First-principles data

formula & symmetry & system & theory & remark & result \\
\hline
amorphous SiO2 with 4.1 OH per nm² & - & C atom (bonded to 3 H and C; one of 4 alike) of intact adsorbed Hf(OEt)4, coverage 0.34 per nm² & r2SCAN ΔSCF on r2SCAN+rVV10 geometries & not checked against measurements; one small patch, and a learned potential made the glass; the surface is metastable, as it has a lower form; at best metastable, as a reacted form is lower & core-level C 1s binding-energy shift (relative to C bonded to 3 H and C in gaseous Hf(OEt)4) -0.36 eV; initial-state part of the C 1s shift (relative to C bonded to 3 H and C in gaseous Hf(OEt)4) 0.31 eV; final-state (screening) part of the C 1s shift (relative to C bonded to 3 H and C in gaseous Hf(OEt)4) -0.67 eV \\
ZrCl4 adsorbed on fluorinated α-Al2O3(0001) with 5.1 terminal F and 5.1 bridging F per nm² & - & associative (non-dissociative) adsorption at 0.73 nm⁻² & r2SCAN+rVV10 & - & E_def(surface) 1.58 eV; deformation energy of the adsorbate 1.06 eV; adsorbate-surface interaction energy E_int at the adsorbed geometry -3.80 eV; adsorption energy contribution from nonlocal vdW correlation -0.37 eV; zero-point vibrational energy difference upon adsorption 0.03 eV; ω_max of the adsorbate (harmonic) 435 cm^-1 \\
β-silicon nitride & - & K_Si center, 1E20 defects/cm3 of charge -3, K shifted off its lattice site (interstitial-like, adjacent vacancy), no phonon scattering by carriers, direction-averaged & r2SCAN + T-matrix and Boltzmann transport & this method missed its lab check on dopants that give free carriers; this method makes the pure crystal's conductivity far too high; rough, as a distortion around the defect is nearly unstable & lattice thermal conductivity at 300 K with defect scattering from the mass difference only 190 W/(m·K) \\
sandwich of non-crystalline HfO2 between TaN(001) slabs (oxygen content raised by 4.8 atoms per nm²) & - & N atom (bonded to 5 Ta at 2.10 to 2.23 Å; 3.1 Å from the defect's centre; in the electrode's outer plane) at Si on Hf's site (3.0 Å into the amorphous HfO2 from the electrode's outer plane) in a stack & PBEsol ΔSCF on r2SCAN geometries & atoms' shifts narrowly missed their lab check; one small model of the interface; the stack has a lower, rebuilt form; includes a wider rearrangement of the stack & N 1s CEBE (zero at EF, scale calibrated to one measured line) 397.95 eV; N 1s core-level shift (CLS) referenced to the mean binding energy within the electrode in the absence of the defect -0.35 eV; initial-state contribution to the N 1s core-level shift relative to the mean line position inside the electrode without the defect -0.28 eV; final-state contribution to the N 1s core-level shift relative to the mean line inside the electrode without the defect -0.07 eV \\
clean RuAl(110) & - & C atom (bonded to H and 2 C, and to Ru of the surface; one of 2 alike) of intact adsorbed RuCp2, adsorbed at a surface density of 1.00 × 10¹⁴ per cm² & RPBE ΔSCF on r2SCAN+rVV10 geometries & not checked against measurements; partly dissociated, with a bond stretched by over 18%; at best metastable, as a reacted form is lower & C 1s CLS (reference: C bonded to H, 2 C and Ru in RuCp2 gas, adsorbate-free surface WF added) -1.51 eV \\
zinc-blende GaSb & F-43m & Bi on Ga's site & DD-RSH-CAM & an unsure finite-size correction; spin-orbit coupling matters here, and is left out & (0/1+) level relative to the valence band maximum 0.42 eV; donor ionization energy (0/1+) 0.60 eV \\
hafnium oxide (HfO2) & Pca2_1 & Sr_Hf–H_i, charge 0, spin 1/2, about C1 symmetry, nucleus: Sr with 7 O at 2.32 to 2.49 Å and 1 H at 2.41 Å, part of the defect, 2.32 Å from the atom with the most spin & PBEsol on HSE06 geometries & this charge is never the stable one; the electron may be partly the host's own; the isotropic part lacks core polarization & isotropic hyperfine interaction constant A_iso for ⁸⁷Sr -14.6 MHz; axial hyperfine constant b(⁸⁷Sr) (with A∥ = a + 2b) -7.09 MHz \\
gallium phosphide (GaP) & F-43m & Li in an interstitial site at the coherent twin boundary with (111) twin plane, rotation-related twin domains, q = +1, E − E_bulk, with E_bulk at its most stable bulk site on the polar boundary's lower-energy side & PBEsol on rescaled r2SCAN geometries (VASP) & not checked against measurements; a relaxation didn't converge; uncertain by about 0.005 eV from the potential step across the fault & relative defect energy ΔE at a site neighbouring 4 P, 2.8 Å from the fault mid-plane on the anion-face side -0.012 eV \\
OH adsorbed on Rh(111) with an F precoverage of 9.9 nm⁻² & - & cell cross-section 1.01 nm^2 & r2SCAN+rVV10//rev-vdW-DF2 & the same calculation in rev-vdW-DF2 missed its lab check on clean surfaces; the slab's lower magnetic state isn't used & E_form using H2O gas and H2 gas as references 0.01 eV; E_ads − E_ads(clean surface), positive if weaker 0.19 eV \\
anatase TiO2 supercell of 16 formula units with 1 B and 1 Ta substituting for Ti & - & lowest in energy of the arrangements tried, cell shape and volume relaxed, space group P1, parent anatase cell axes with a ≤ b & r2SCAN+rVV10 & not checked against measurements; includes local shifts around the defects & mean Ti polar displacement along the a axis 0.011 Å; polar displacement parallel to b averaged over titanium sites 0.009 Å; average Ti polar off-centering along c 0.004 Å \\
amorphous indium gallium oxide with an atomic In:Ga ratio of 3:1 & - & In atom (bonded to 6 O; 3.67 Å from the defect) at an O vacancy with one H 3.6 Å away (charge -1; as H on metal; the missing O was bonded to 3 In and 1 Ga; the metals nearest to the vacant site are Ga at 1.3 Å, In at 1.7 Å, In at 2.6 Å, In at 2.6 Å and In at 3.7 Å) & HSE06 on r2SCAN geometries & such values missed their lab check, which had only other elements; a learned potential made the glass; metals trap two of the electrons, and in HSE06 such forms are almost never as stable as charge +1; the sign means little, as η is near 1 & C_Q (e²qQ/h) of ¹¹⁵In 158 MHz \\
amorphous-phase Ga2O3 & - & O atom (bonded to 3 Ga at 1.84 to 1.94 Å) (the highest in coupling of 3 such), undefected host, quenched structure no. 7 & LAK on r2SCAN geometries & such values missed their lab check; a learned potential made the glass & C_Q (e²qQ/h) of ¹⁷O 6.51 MHz \\
transfer of the cyclo-C(CH2)CHCHCHCH ligand from the Ir adatom of Ir(cyclo-C(CH2)CHCHCHCH)* to the Ir(211) surface & - & - & harmonic transition-state theory on rev-vdW-DF2 & this method missed its lab check on barriers; an adsorbate's ring lies on the surface, and has nearly left its metal & decadic logarithm of the forward rate coefficient in s⁻¹ at 200 °C 2.3; decadic logarithm of the forward rate coefficient in s⁻¹ at 300 °C 4.2; decadic logarithm of the forward rate coefficient in s⁻¹ at 400 °C 5.6 \\
bixbyite yttrium oxide & - & F_O–Hf_Y, charge -2, spin 1, on the Y site with 6 O at a mean 2.28 Å, about C1 symmetry, nucleus: Y with 6 O at 2.23 to 2.39 Å, 3.8 Å from the atom with the most spin & DD-PBE0 on HSE06 geometries & hardly checked against measurements for such a metal; the orbital term is left out, and may be large; the isotropic part lacks core polarization & A_iso(⁸⁹Y) -11.7 MHz; anisotropic ⁸⁹Y hyperfine parameter b (A∥ = a + 2b) -1.48 MHz \\
isolated slab with 6 metal-atom layers built from bulk ferroelectric Pca21 ZrO2 in the (001) orientation & - & polar axis along c, 1×2 supercell (53 Å²) with 2 OH⁻ adsorbed on the positive surface and 2 H⁺ on the negative surface, 1 Mg substituting for Zr and 1 oxygen vacancy, dopants in the outermost cation layer of the positive polar surface & LDA on r2SCAN+rVV10 geometries & not checked against measurements; the doped film is only metastable; includes a lasting rearrangement of the host & Mg solution energy with rocksalt MgO as source and monoclinic ZrO2 as sink 0.601 eV per Mg \\
gas-phase dissociative electron attachment e⁻ + Ni(allyl)(hfac) → Ni(allyl) + hfac⁻ & - & hfac: hexafluoroacetylacetonato & PBE0-D3(BJ)//ωB97X-D3(BJ) & not checked against measurements & thermodynamic threshold (T = 0 K) 0.85 eV \\